DFT results

amorphous indium gallium zinc oxide with an atomic ratio of In:Ga:Zn = 1:3:6, O atom (bonded to 1 Ga and 2 Zn at 1.83 to 1.96 Å), defect-free, melt-quenched sample 7
functional: r2SCAN with semicore states
remark: such values missed their lab check; a learned potential made the glass
quadrupole coupling C_Q of ¹⁷O: 5.31 MHz

SnS-type SiGeSeTe monolayer with Si and Se on top and Ge and Te on the bottom, geometry optimization started from a polar phase
functional: HSE06 on r2SCAN+rVV10 geometries
remark: not checked against measurements; another form is lower than the polar one
in-plane 2D polarization: 501 pC/m
electrostatic potential step (vacuum above minus below): -0.434 V
effective charge of a metal atom over its polar displacement: 5.0 e

ordered Hf<sub>0.5</sub>Zr<sub>0.5</sub>O<sub>2</sub> in Pc, H at an interstitial site paired with a F atom occupying an O lattice site (H<sub>i</sub>–F<sub>O</sub>), O site, 1 Hf + 2 Zr neighbours at a mean 2.11 Å, net moment 1 μB at charge -1 and 0 μB at charge -2
functional: r²SCAN
remark: one charge is never the lowest (negative U); such values missed their lab check
relaxation energy (charge -1, from the geometry of charge -2): 1.22 eV

a-In-Zn-O (cation ratio In:Zn = 2:1), O atom (bonded to 3 In; to 3 In and 1 Zn without the defect; 3.40 Å from the defect) at interstitial H (charge +1; as a hydroxyl; nearest metals In at 2.6 Å, Zn at 2.6 Å, In at 2.7 Å, In at 2.7 Å and In at 3.0 Å)
functional: r²SCAN
remark: such values missed their lab check; a learned potential made the glass; includes a lasting rearrangement of the glass
quadrupole coupling C_Q of ¹⁷O: 3.06 MHz
field-gradient asymmetry η: 0.51

germanium, I substitutional (I<sub>Ge</sub>), q = +1
functional: HSE06
remark: rough, as its electronic state depends on the k-points; the force constants are rough
on-site force constant of I (softest direction): 2.7 eV/Å²
on-site force constant of I (intermediate direction): 2.7 eV/Å²
on-site force constant of I (stiffest direction): 3.1 eV/Å²

amorphous In-Ga-Zn oxide (In:Ga:Zn = 1:4:1), O atom (bonded to 1 In, 1 Ga and 1 Zn; 2.84 Å from the defect) at an O vacancy (charge +2; the missing O was bonded to 2 Ga and 1 Zn; nearest metals Ga at 2.2 Å, Zn at 2.5 Å, Ga at 2.9 Å, Ga at 3.0 Å and Ga at 3.2 Å)
functional: LAK on r2SCAN geometries
remark: such values missed their lab check; a learned potential made the glass; includes a lasting rearrangement of the glass
quadrupole coupling C_Q of ¹⁷O: 4.87 MHz

rhombohedral YOF in R-3m, Bi on Y's site
functional: HSE06
remark: a further charge may be stable; the carriers may be the host's own; a charge may not be stable
highest stable charge: 2 e

ordered In<sub>0.5</sub>Ga<sub>0.5</sub>As, primary In recoil, [-0.48 -0.73 1] kick in CuAu-ordered zinc blende, 144-atom cell, T = 0 K, struck atom bonded to 4 As, 14° from the nearest bond, line passing 0.6 Å from the As atom 2.5 Å ahead
functional: r2SCAN molecular dynamics
remark: not checked against measurements; from the kinematics of one head-on collision with a free atom
minimum Xe ion energy to give the threshold recoil (for any lasting damage): 10.4 eV
minimum electron energy to give the threshold recoil (for any lasting damage): 393 keV